Simulation summary

Q: What does AM05 give for β-strontium orthosilicate (remark: doubtful: it includes the strain energy of another functional's geometry)?
A: The enthalpy of formation is -3.11 eV/atom.
Measurements on it find a formation enthalpy of -2329 kJ/mol (monoclinic).

Q: What does r²SCAN+SOC give for the Ba8La(1 0 0) surface (I4/mmm) (d_slab = 6.3 Å)?
A: The work function φ is 2.46 eV.